Calculated properties

formula & case & method & remark & C_Q(¹⁷O) [MHz] \\
\hline
amorphous InGaZnO4 cooled from the melt at 3 K/ps & O atom (bonded to 2 Ga and 1 Zn; 2.97 Å from the defect) at an O vacancy holding two H (charge 0; as two H on metals; the missing O was bonded to 2 In and 1 Ga; nearest metals Ga at 1.9 Å, In at 2.0 Å, In at 2.5 Å, Zn at 3.1 Å and Ga at 3.4 Å) & HSE06 on r2SCAN geometries & such values missed their lab check; a learned potential made the glass & 5.03 \\